formula	case	method	remark	tr(ε^S)/3 (static, relative)	smallest eigenvalue of the static ε_r tensor at zero strain change	median principal value of the static relative permittivity tensor, constant strain	greatest principal value of the static relative permittivity tensor at zero strain change
tetragonal (P42/nmc) ZrO2 with Pb on 6.25% of the cation sites and compensating vacancies on 3.12% of the O sites	stress-free, one quasi-random Zr30Pb2O62 cell	GGA-PBEsol	the same calculation in r2SCAN+rVV10 missed its lab check; the tetragonal cell is distorted, and is tetragonal only on average	39.1	34.2	35.2	47.8